{"compound": "TiTaCo₃Al₃", "space_group": "Pmm2", "method": "PBE", "density of states within about 0.2 eV of the Fermi level [states/eV per atom]": 0.909}
{"compound": "ordered LiGa₀.₅Al₀.₅O₂", "space_group": "C2/m", "system": "biaxially strained by +1% in the (001) plane", "method": "SevenNet-l3i5 (machine-learned potential)", "volume [Å³/atom]": 8.9}
{"compound": "PtNi₃GeSi₃", "space_group": "Pm", "method": "PET-OMat-S (machine-learned potential)", "volume [Å³/atom]": 13.3}
{"compound": "ordered Si₀.₅Ge₀.₅", "space_group": "Imm2", "method": "PBEsol", "volume [Å³/atom]": 21.4}